formula, system, theory, result
"CoCp(CO)2 adsorbed on Mo(110), with half a layer of O in threefold hollows (2×1)", 0.89 intact molecules per nm², rev-vdW-DF2, shortest bond from adsorbate C to surface Mo 2.20 Å
cyclo[CH2CH2CHCHCH] adsorbed on Mo/N-terminated β-Mo2N(001), -, rev-vdW-DF2, shortest bond from adsorbate C to surface Mo 2.22 Å; shortest bond from adsorbate H to surface Mo 2.00 Å; longest C-H bond length within the adsorbate 1.17 Å; longest C-C bond length within the adsorbate 1.55 Å